When a Zn substitutional on In neighboring a N substitutional on O in bixbyite indium sesquioxide (charge -1, spin 1/2, on the In site with 6 O at a mean 2.19 Å, about C1 symmetry, nucleus: In with 1 N at 2.16 Å and 5 O at 2.18 to 2.24 Å, 2.16 Å from the atom with the most spin) is calculated with PBEsol on HSE06 geometries (remark: the isotropic part lacks core polarization), the indium-115 isotropic HFC constant is -198 MHz and the anisotropic ¹¹⁵In hyperfine interaction constant b (A∥ = a + 2b) is -2.22 MHz.
When Mg on Zn's site next to W on In's site in InGaZnO4 in P2/m (Ga and Zn ordered in rows, charge +2, spin 1/2, on the In site with 6 O at a mean 2.19 Å, about C1 symmetry, nucleus: In with 6 O at 2.13 to 2.29 Å, 3.35 Å from the atom with the most spin, mean of 2 alike) is calculated with HSE (remark: sensitive to the k-mesh; the isotropic part lacks core polarization), the indium-115 isotropic HFC constant is 369 MHz and the anisotropic ¹¹⁵In hyperfine interaction constant b (A∥ = a + 2b) is 5.48 MHz.